VSe2 (vanadium selenide) (P63mc) by BEEF-vdW → density of states within about 0.2 eV of the Fermi level 0.483 states/eV per atom, spin polarisation near the Fermi level 2.66 %, largest spin moment on one atom 0.894 μB
SrCu2Ga3 intermetallic (P6/mmm), fixed SrPd2Ga3 cell by r²SCAN+rVV10 → density of states within about 0.2 eV of the Fermi level 0.285 states/eV per atom
MgIr2In intermetallic (Fm-3m) by DFT (PBEsol) → density of states within about 0.2 eV of the Fermi level 0.292 states/eV per atom, mean Fermi velocity 8.823 10⁵ m/s, Drude plasma energy (mean over directions) 6.348 eV, resistivity times mean free path, ρλ (mean over directions) 11.45 10⁻¹⁶ Ω m²
NdNi4Cd intermetallic (F-43m) by HSE06 hybrid DFT → density of states within about 0.2 eV of the Fermi level 0.293 states/eV per atom, spin polarisation near the Fermi level 25.35 %, largest spin moment on one atom 3.000 μB
V3MoN4 (P-6m2) by r2SCAN meta-GGA → density of states within about 0.2 eV of the Fermi level 0.310 states/eV per atom
Ti4RhCu intermetallic (P4/mmm) by LAK → density of states within about 0.2 eV of the Fermi level 0.500 states/eV per atom
Sc3C2 (R-3m) by DFT (PBEsol) → density of states within about 0.2 eV of the Fermi level 0.352 states/eV per atom, Drude plasma energy (mean over directions) 1.911 eV, Drude plasma energy (in the basal plane) 2.332 eV, Drude plasma energy (along c) 0.283 eV, resistivity times mean free path, ρλ (mean over directions) 37.36 10⁻¹⁶ Ω m², resistivity times mean free path, ρλ (in the basal plane) 25.13 10⁻¹⁶ Ω m²
Ba2Mn2FeCoP4 (C222), at 9 GPa by r2SCAN meta-GGA → density of states within about 0.2 eV of the Fermi level 0.619 states/eV per atom
AgSn4 intermetallic (I4/mmm) by vdW-DF-cx (remark: doubtful) → density of states within about 0.2 eV of the Fermi level 0.471 states/eV per atom
TiAu4Al3 intermetallic (P4/mmm) by r²SCAN+SOC → density of states within about 0.2 eV of the Fermi level 0.311 states/eV per atom
Al2N (aluminum nitride) (R-3m) by r²SCAN+rVV10 → density of states within about 0.2 eV of the Fermi level 0.160 states/eV per atom
Cd2SnSiBi4 (I-42m) by PBEsol+D3(BJ) → density of states within about 0.2 eV of the Fermi level 0.291 states/eV per atom
Si5C (I-4m2) by DFT-LDA → density of states within about 0.2 eV of the Fermi level 0.052 states/eV per atom
BaCdGa intermetallic (P63/mmc) by DFT-LDA → density of states within about 0.2 eV of the Fermi level 0.990 states/eV per atom
Sc2Co3Ga (R-3m), at 5 GPa by HSE06 hybrid DFT → density of states within about 0.2 eV of the Fermi level 0.448 states/eV per atom
Sn2As2Te5 (Cm) by r2SCAN meta-GGA (remark: doubtful) → density of states within about 0.2 eV of the Fermi level 0.179 states/eV per atom